Calculated properties

Crystal	Space group	Theory	Result
Au2RbF7	C2/c, no. 15	r2SCAN meta-GGA	r²SCAN bandgap excluding SOC 2.33 eV
IrCuSn2	P-3m1	r2SCAN meta-GGA	mean Bader effective charge QB of Ir -1.15 e; mean Bader effective charge QB of Cu -0.10 e; mean Bader effective charge QB of Sn 0.63 e